IrCuIn2 (Amm2) was studied in r²SCAN, where its intraband plasma frequency equals 5.68 eV, its root-mean-square Fermi velocity equals 6.85 ×10⁵ m/s, its product of electrical resistivity ρ and carrier mean free path λ equals 12.1 ×10⁻¹⁶ Ω m², its lowest free-carrier plasma energy equals 3.79 eV, its maximum plasma frequency equals 7.82 eV and its resistivity–mean free path product along the best axis equals 6.97 ×10⁻¹⁶ Ω m².

Within r²SCAN, SrCaAl (#62) is found to have an average volume per atom of 35 Å³/atom.

Within r2SCAN shifted to the HSE06 gap, Ag2PdCl2F2 (Cmce) is found to have a refractive index along the a axis at 589 nm of 2.10, a refractive index at 589 nm for light polarized along b of 2.00 and a refractive index along the c axis at 589 nm of 2.05.

Ba3Lu2O6 (#139) was studied in GW (G₀W₀@r2SCAN), where its calculated minimum direct energy gap equals 4.11 eV, its Z factor at the valence band edge equals 0.76, its quasiparticle weight at the conduction band minimum equals 0.83, its calculated band gap including spin-orbit coupling equals 4.11 eV and its calculated minimum direct band gap with spin-orbit coupling equals 4.11 eV.